When an ordered monolayer of the thiol C6H6S (R-SH → RS* + ½ H2, R = phenyl) on bare W(110) surface is calculated with r2SCAN+rVV10 on rev-vdW-DF2 geometries (remark: not checked against measurements; a small difference, which magnifies errors; at one density or more, a ring has leant over, and binds through its carbons), the reaction energy per added molecule (on going from 3.54 to 4.04 per nm², negative if favourable) is -3.2 eV and the reaction energy per added molecule (on going from 4.04 to 4.72 per nm², negative if favourable) is -2.3 eV.
When an ordered monolayer of the alcohol C18H38O (R-OH → RO* + H*, R = octadecyl, H* on a surface anion) on clean (001) surface of monoclinic ZrO<sub>2</sub> is calculated with optB88-vdW on rev-vdW-DF2 geometries (remark: not checked against measurements; the surface may rebuild to a lower form; a small difference, which magnifies errors), the reaction energy per added molecule (on going from 2.48 to 3.73 per nm², negative if favourable) is -4.1 eV.
When an ordered monolayer of the amine C4H11N (R-NH2 → RNH2*, R = butyl) on clean rutile TiO<sub>2</sub> (110) surface is calculated with BEEF-vdW on rev-vdW-DF2 geometries (remark: not checked against measurements; sensitive to the slab's thickness; a small difference, which magnifies errors), the reaction energy per added molecule (on going from 2.61 to 3.49 per nm², negative if favourable) is -0.4 eV.
We ran optB88-vdW on rev-vdW-DF2 geometries on an ordered monolayer of C6H6O (R-OH → RO* + ½ H2, R = phenyl) on bare Mo(110) surface (remark: not checked against measurements; a small difference, which magnifies errors; at one density or more, a ring has leant over, and binds through its carbons) and found that its reaction energy per added molecule (on going from 3.58 to 4.09 per nm², negative if favourable) is -3.0 eV and its reaction energy per added molecule (on going from 4.09 to 4.77 per nm², negative if favourable) is -2.5 eV.
We ran BEEF-vdW on rev-vdW-DF2 geometries on an ordered monolayer of the phosphonic acid C6H7O3P (R-PO(OH)2 → RPO3H* + H*, R = phenyl, H* on a surface anion) on bare tetragonal SrTiO3(001), TiO2-ended (remark: not checked against measurements; a small difference, which magnifies errors; at one density or more, not every molecule is bonded to the surface; at one density or more, protons moved, so the layer isn't quite the equation's product) and found that its reaction energy per added molecule (on going from 3.30 to 4.95 per nm², negative if favourable) is -0.3 eV.
When an ordered monolayer of the carboxylic acid C7H5F9O2 (R-COOH → RCOO* + H*, R = 1H,1H,2H,2H-perfluorohexyl, H* on a surface anion) on clean α-Al<sub>2</sub>O<sub>3</sub>(0001) surface is calculated with BEEF-vdW on rev-vdW-DF2 geometries (remark: not checked against measurements; a small difference, which magnifies errors; at one density or more, includes a rearrangement of the surface; at one density or more, a surface atom has sunk, which raises the work function, and another form may be as low), the reaction energy per added molecule (on going from 2.04 to 2.56 per nm², negative if favourable) is -2.3 eV.
We ran optB88-vdW on rev-vdW-DF2 geometries on an ordered monolayer of the thiol C11H24OS (R-SH → RS* + H*, R = 11-hydroxyundecyl, H* on a surface anion) on clean wz-ZnO(10-10) surface (remark: not checked against measurements; a small difference, which magnifies errors) and found that its reaction energy per added molecule (on going from 2.98 to 3.98 per nm², negative if favourable) is -3.1 eV and its reaction energy per added molecule (on going from 3.98 to 4.47 per nm², negative if favourable) is -2.7 eV.
When an ordered monolayer of the thiol C12H10S (R-SH → RS* + H*, R = biphenyl-4-yl, H* on a surface anion) on clean rutile SnO<sub>2</sub> (110) surface is calculated with r2SCAN+rVV10 on rev-vdW-DF2 geometries (remark: not checked against measurements; sensitive to the slab's thickness; a small difference, which magnifies errors), the reaction energy per added molecule (on going from 2.33 to 3.11 per nm², negative if favourable) is -1.8 eV and the reaction energy per added molecule (on going from 3.11 to 4.66 per nm², negative if favourable) is -1.1 eV.
We ran r2SCAN+rVV10 on rev-vdW-DF2 geometries on an ordered monolayer of the thiol C12H26S (R-SH → RS* + ½ H2, R = dodecyl) on bare (110)-oriented RuAl surface (remark: not checked against measurements; r2SCAN+rVV10's magnetism here may be an artefact; a small difference, which magnifies errors) and found that its reaction energy per added molecule (on going from 3.19 to 3.99 per nm², negative if favourable) is -3.9 eV and its reaction energy per added molecule (on going from 3.99 to 5.32 per nm², negative if favourable) is -2.4 eV.
We ran r2SCAN+rVV10 on rev-vdW-DF2 geometries on an ordered monolayer of the alkyne C6H10 (R-C≡CH → RCC* + ½ H2, R = butyl) on bare Ta(110) (remark: not checked against measurements; a small difference, which magnifies errors) and found that its reaction energy per added molecule (on going from 3.72 to 4.35 per nm², negative if favourable) is -4.7 eV and its reaction energy per added molecule (on going from 4.35 to 5.21 per nm², negative if favourable) is -3.3 eV.
When an ordered monolayer of the amine C6H7N (R-NH2 → RNH2*, R = phenyl) on bare (10-10)-oriented AlN surface is calculated with optB88-vdW on rev-vdW-DF2 geometries (remark: not checked against measurements; a small difference, which magnifies errors; at one density or more, protons moved, so the layer isn't quite the equation's product), the reaction energy per added molecule (on going from 2.59 to 3.24 per nm², negative if favourable) is -3.5 eV and the reaction energy per added molecule (on going from 3.24 to 4.32 per nm², negative if favourable) is -2.2 eV.
We ran rev-vdW-DF2 on an ordered monolayer of the thiol C18H38S (R-SH → RS* + ½ H2, R = octadecyl) on bare Co(0001) surface (remark: not checked against measurements; a small difference, which magnifies errors) and found that its reaction energy per added molecule (on going from 3.81 to 4.76 per nm², negative if favourable) is -3.1 eV and its reaction energy per added molecule (on going from 4.76 to 5.44 per nm², negative if favourable) is -3.2 eV.